Calculated properties

Formula; Functional; Remark; Elastic modulus [GPa]; Mean coordination by solid-angle shells; Mean bond length by solid-angle shells [Å]
amorphous CuTiN (atomic ratio Cu:Ti:N = 68:24:8); DFT (r2SCAN); "a learned potential made the glass; the density missed its lab check"; 94.926; 11.507; 2.596